| compound | symmetry | system | functional | result |
|---|---|---|---|---|
| VCo3Zn2 | P4/mmm | - | r2SCAN | volume 11.4 Å³ per atom |
| Ba2ZrSnO6 | Fm-3m | at a pressure of 3 GPa | HSE06+BSE | binding energy of the lowest direct exciton 0.476 eV; refractive index at 589 nm with excitons 2.150 |
| Sc3AlO6 | R-3 | - | MACE-MPA-0 (machine-learned potential) | shear modulus (Hill average) 83.64 GPa; Young's modulus (Hill average) 214.9 GPa; elastic constant C11 293.2 GPa; elastic constant C12 98.13 GPa; elastic constant C13 118.3 GPa; elastic constant C33 245.5 GPa |
| YHf2B6 | P6/mmm | - | LDA | volume 10.2 Å³ per atom |